Calculated properties

As3Sn4 (R-3m) by DFT-r2SCAN → root-mean-square Fermi velocity 0.91 ×10⁶ m/s, ħω_ln 11 meV, λ-weighted rms phonon frequency √⟨ω²⟩ 14 meV, electron-phonon coupling constant λ times mean square phonon energy 89 meV², phonon energy at which the cumulative electron-phonon coupling λ(ω) reaches half its total 12 meV, high-energy cut-off of the phonon spectrum 21 meV
Os (P63/mmc) by PBEsol + spin-orbit coupling → root-mean-square Fermi velocity 0.76 ×10⁶ m/s, ħω_ln 20 meV, λ-weighted rms phonon frequency √⟨ω²⟩ 21 meV, electron-phonon coupling constant λ times mean square phonon energy 180 meV², phonon energy at which the cumulative electron-phonon coupling λ(ω) reaches half its total 21 meV, high-energy cut-off of the phonon spectrum 28 meV